{"formula": "amorphous In-Ga-Zn oxide (In:Ga:Zn = 2:3:1)", "case": "O atom (bonded to 1 In and 2 Ga; 4.00 Å from the defect) at interstitial H (charge +1; as a hydroxyl; nearest metals Ga at 2.4 Å, Ga at 2.5 Å, Ga at 3.2 Å, Ga at 3.2 Å and In at 3.5 Å)", "xc": "DFT-r2SCAN", "remark": "not checked against measurements; a learned potential made the glass; includes a lasting rearrangement of the glass; without the cell's charged background, about 0.2 eV higher per unit of positive charge; with the core hole its sign may differ", "initial-state O 1s binding-energy shift (relative to its element's mean in the defect-free film) [eV]": -0.43, "initial-state O 1s binding-energy shift (relative to the same atom without the defect) [eV]": 0.13}
{"formula": "amorphous ternary oxide containing gallium and zinc in a mole ratio of 1 to 1", "case": "O atom (bonded to 2 Ga and 2 Zn; 3.05 Å from the defect) at an O vacancy holding two H (charge +2; as one H on metal and a hydroxyl; the missing O was bonded to 2 Ga and 1 Zn; nearest metals Ga at 1.9 Å, Ga at 1.9 Å, Ga at 3.5 Å, Zn at 3.8 Å and Ga at 3.8 Å)", "xc": "DFT-r2SCAN", "remark": "not checked against measurements; a learned potential made the glass; includes a lasting rearrangement of the glass; without the cell's charged background, about 0.2 eV higher per unit of positive charge; with the core hole its sign may differ", "initial-state O 1s binding-energy shift (relative to its element's mean in the defect-free film) [eV]": 0.25, "initial-state O 1s binding-energy shift (relative to the same atom without the defect) [eV]": 0.20}
{"formula": "amorphous InGaZnO_x (In/Ga/Zn molar ratio 3/2/1)", "case": "O vacancy holding two H (charge +2)", "xc": "DFT-r2SCAN", "remark": "not checked against measurements; a learned potential made the glass; without the cell's charged background, about 0.2 eV higher per unit of positive charge; with the core hole its sign may differ", "initial-state O 1s binding-energy shift (averaged over the O other than a hydroxyl's within 4 Å of the defect, relative to the same atoms without it, mean over 8 sites) [eV]": 0.20, "initial-state O 1s binding-energy shift (averaged over the O other than a hydroxyl's within 4 Å of the defect, relative to the same atoms without it, lowest of 8 sites) [eV]": 0.04, "initial-state O 1s binding-energy shift (averaged over the O other than a hydroxyl's within 4 Å of the defect, relative to the same atoms without it, highest of 8 sites) [eV]": 0.26}
{"formula": "amorphous Ga-Zn oxide (Ga:Zn = 5:1)", "case": "O atom (bonded to 3 Ga; 2.76 Å from the defect) at an O vacancy (charge 0; the missing O was bonded to 3 Ga; nearest metals Ga at 1.6 Å, Ga at 1.6 Å, Ga at 2.9 Å, Zn at 3.7 Å and Ga at 3.7 Å)", "xc": "DFT-r2SCAN", "remark": "not checked against measurements; a learned potential made the glass; with the core hole its sign may differ", "initial-state O 1s binding-energy shift (relative to its element's mean in the defect-free film) [eV]": -0.13, "initial-state O 1s binding-energy shift (relative to the same atom without the defect) [eV]": -0.36}